Simulation summary

NH2/NH-terminated amorphous Si3N4 (4.3 NH2/nm², 4.3 NH/nm²), reaction NH2* + MeSH → SMe* + NH3 (MeSH = methanethiol), surface cell area 1.16 nm², p = 10 Pa by transition-state theory on ωB97M-V//r²SCAN+rVV10 (remark: r2SCAN+rVV10 missed its lab check on sticking probabilities; its edge-sharing tetrahedra may be unusually reactive; one patch of a glass that a learned potential made; the slab has a lower form) → log10 of the net turnover frequency in s⁻¹ at 150 °C, neglecting competing reactions -8.3, log10 of the net turnover frequency in s⁻¹ at 250 °C, neglecting competing reactions -6.7, log10 of the net turnover frequency in s⁻¹ at 350 °C, neglecting competing reactions -5.6, log10 of the net turnover frequency in s⁻¹ at 450 °C, neglecting competing reactions -4.8